Computed values

Compound & Space group & Case & Method & Remark & Volume [Å³ per atom] \\
\hline
IrMn$_7$ & Fm$\bar{3}$m, No. 225 & -1% strain applied along the [001] axis & r2SCAN & doubtful & 15.1 \\